platinum nickel silicide Pt3Ni5Si8 (Pm), point defect Fe(Ni) (site 5 of 5), 1 out of 10 by LDA → density of states N(E) averaged over approximately EF ± 0.4 eV 0.295 states/eV per atom
Pt3S2Se4 (C2/m), neutral Se-on-S antisite, 27-atom cell by rev-vdW-DF2 → density of states N(E) averaged over approximately EF ± 0.4 eV 0.249 states/eV per atom
YGa2 (P6/mmm), neutral Ga-on-Y antisite, 24-atom cell by RPBE → density of states N(E) averaged over approximately EF ± 0.4 eV 0.444 states/eV per atom
palladium indium arsenide Pd5InAs (P4/mmm), point defect Co(Pd) (12-fold site), 1 out of 20 by GGA-PBEsol → density of states N(E) averaged over approximately EF ± 0.4 eV 0.344 states/eV per atom, spin polarisation in the vicinity of the Fermi level -34.15 %, net spin magnetic moment per cell 0.912 Bohr magnetons, maximum local spin moment 1.238 Bohr magnetons